Crystal & System & Theory & Remark & Result \\
\hline
bare α-Al2O3(0001) & ordered monolayer of the phosphonic acid C6H6F9O3P (R-PO(OH)2 → RPO3H* + H*, R = 1H,1H,2H,2H-perfluorohexyl, H* on a surface anion), 2.04 molecules per nm², 2 per cell & optB88-vdW on rev-vdW-DF2 geometries & this kind of calculation missed its lab check; such changes were mostly too negative; protons moved, so the layer isn't quite the equation's product; includes a rearrangement of the surface & change in work function after coating, taken as the vacuum-level step with band bending neglected 0.30 eV \\
bare monoclinic HfO2(-111) & ordered monolayer of the carboxylic acid C12H22O2 (R-COOH → RCOO* + H*, R = undec-10-enyl, H* on a surface anion), 2.29 molecules per nm², 1 per cell & optB88-vdW on rev-vdW-DF2 geometries & this kind of calculation missed its lab check; such changes were mostly too negative & change in work function after coating, taken as the vacuum-level step with band bending neglected -1.35 eV \\
(110) face of bare molybdenum & ordered monolayer of the thiol C6H6S (R-SH → RS* + ½ H2, R = phenyl), Γ = 3.58 molecules nm⁻², 1/cell & rev-vdW-DF2 & this kind of calculation missed its lab check; such changes were mostly too negative & work function shift relative to the uncoated surface -1.15 eV \\
($\bar{1}$11) face of bare monoclinic ZrO$_2$ & ordered monolayer of the phosphonic acid C18H39O3P (R-PO(OH)2 → RPO3H* + H*, R = octadecyl, H* on a surface anion), Γ = 2.25 molecules nm⁻², 1/cell & r2SCAN+rVV10 on rev-vdW-DF2 geometries & this kind of calculation missed its lab check; such changes were mostly too negative; protons moved, so the layer isn't quite the equation's product & change in work function after coating, taken as the vacuum-level step with band bending neglected -1.02 eV \\
clean TiO$_2$ anatase (101) & ordered monolayer of the phosphonic acid C11H25O3P (R-PO(OH)2 → RPO3H* + H*, R = undecyl, H* on a surface anion), Γ = 3.45 molecules nm⁻², 2/cell & rev-vdW-DF2 & this kind of calculation missed its lab check; such changes were mostly too negative & change in work function after coating, taken as the vacuum-level step with band bending neglected -1.36 eV \\
(111) face of bare platinum & ordered monolayer of the thiol C4H10S (R-SH → RS* + ½ H2, R = butyl), Γ = 5 molecules nm⁻², 1/cell & optB88-vdW on rev-vdW-DF2 geometries & this kind of calculation missed its lab check; such changes were mostly too negative; noisy by about 0.05 eV & work function shift relative to the uncoated surface -2.33 eV \\
bare Cu(111) & ordered monolayer of the sulfonic acid C6H6O3S (R-SO3H → RSO3* + ½ H2, R = phenyl), 3.64 molecules per nm², 1 per cell & rev-vdW-DF2 & this kind of calculation missed its lab check; such changes were mostly too negative & work function shift relative to the uncoated surface -0.67 eV \\
(111) face of bare gold & ordered monolayer of the thiol C10H5F17S (R-SH → RS* + ½ H2, R = 1H,1H,2H,2H-perfluorodecyl), Γ = 3.43 molecules nm⁻², 1/cell & r2SCAN+rVV10 on rev-vdW-DF2 geometries & this kind of calculation missed its lab check; without the metal adatoms that real thiolates bind; such changes were mostly too negative; without the herringbone reconstruction & work function shift relative to the uncoated surface -0.03 eV \\
bare Ru(0001) & ordered monolayer of the thiol C10H5F17S (R-SH → RS* + ½ H2, R = 1H,1H,2H,2H-perfluorodecyl), 2.27 molecules per nm², 1 per cell & BEEF-vdW on rev-vdW-DF2 geometries & this kind of calculation missed its lab check; such changes were mostly too negative & work function shift relative to the uncoated surface -0.21 eV \\
clean TiN(100) surface & ordered monolayer of the phosphonic acid C10H6F17O3P (R-PO(OH)2 → RPO3* + H2, R = 1H,1H,2H,2H-perfluorodecyl), Γ = 2.8 molecules nm⁻², 1/cell & r2SCAN+rVV10 on rev-vdW-DF2 geometries & this kind of calculation missed its lab check; such changes were mostly too negative & work function shift relative to the uncoated surface 2.55 eV \\
(001) face of bare monoclinic WO$_3$ & ordered monolayer of the carboxylic acid C13H10O2 (R-COOH → RCOO* + H*, R = biphenyl-4-yl, H* on a surface anion), Γ = 1.84 molecules nm⁻², 1/cell & rev-vdW-DF2 & this kind of calculation missed its lab check; such changes were mostly too negative; protons moved, so the layer isn't quite the equation's product & change in work function after coating, taken as the vacuum-level step with band bending neglected -1.56 eV \\
clean Cu$_2$O(111) surface & ordered monolayer of the thiol C6H5F9S (R-SH → RS* + H*, R = 1H,1H,2H,2H-perfluorohexyl, H* on a surface anion), Γ = 3.23 molecules nm⁻², 1/cell & r2SCAN+rVV10 on rev-vdW-DF2 geometries & this kind of calculation missed its lab check; such changes were mostly too negative; a non-stoichiometric surface may be more stable; includes a rearrangement of the surface & change in work function after coating, taken as the vacuum-level step with band bending neglected -0.62 eV \\
(110) face of bare tungsten & ordered monolayer of the amine C4H11N (R-NH2 → RNH2*, R = butyl), Γ = 3.54 molecules nm⁻², 1/cell & BEEF-vdW on rev-vdW-DF2 geometries & this kind of calculation missed its lab check; such changes were mostly too negative & work function shift relative to the uncoated surface -2.53 eV \\
(0001) face of bare cobalt & ordered monolayer of the thiol C12H23F3S (R-SH → RS* + ½ H2, R = 12,12,12-trifluorododecyl), Γ = 3.81 molecules nm⁻², 1/cell & r2SCAN+rVV10 on rev-vdW-DF2 geometries & this kind of calculation missed its lab check; such changes were mostly too negative & work function shift relative to the uncoated surface -1.14 eV \\
α-cristobalite SiO2(101) with 4.9 single silanols per nm² & ordered monolayer of the silanetriol C8H20O3Si (O-H* + R-Si(OH)3 → O-Si(OH)2R* + H2O, R = octyl), 4.9 molecules per nm², 2 per cell & optB88-vdW on rev-vdW-DF2 geometries & this kind of calculation missed its lab check; such changes were mostly too negative; the silanes aren't cross-linked & change in work function after coating, taken as the vacuum-level step with band bending neglected -0.20 eV \\
Si(111) with every atop Si site capped by one H atom & ordered monolayer of the alkene C8H8 (Si-H* + R-CH=CH2 → Si-CH2CH2R*, R = phenyl), Γ = 3.13 molecules nm⁻², 2/cell & optB88-vdW on rev-vdW-DF2 geometries & this kind of calculation missed its lab check; such changes were mostly too negative & change in work function after coating, taken as the vacuum-level step with band bending neglected -0.42 eV \\